Simulation summary

| Compound | Symmetry | Theory | Hafnium electric field gradient (V<sub>zz</sub>) [×10²¹ V/m²] | EFG asymmetry parameter η at the Hf site | Absolute value of eQV_zz/h at the hafnium nucleus [MHz] | Highest Hf NQR frequency [MHz] |
|---|---|---|---|---|---|---|
| HfIn<sub>2</sub> | #65 | r2SCAN meta-GGA | 7.82 | 0.73 | 638 | 129 |